Calculations on MgZn2Si3N6 (Cm) with HSE06@PBE yield a calculated band gap Eg of 2.48 eV.

With AM05, we obtain for an indium dopant on a zinc site in MgZnSnGeO6 (R3) (1 in 4) (remark: doubtful: it includes the strain energy of another functional's geometry) a substitutional energy of 1.20 eV.

Calculations on α-PbO (P4/nmm) with r2SCAN (remark: doubtful: it includes the strain energy of another functional's geometry) yield a formation energy per atom of -1.28 eV per atom. Measurements on it find a formation enthalpy of -51.5 kcal/mol (litharge, 298 K).

Calculations on the (0 0 1) surface plane of Mo (molybdenum) (9.5 Å film) with WC yield a mean density of states in a window of roughly ±0.2 eV centred on EF of 0.997 states/eV per atom.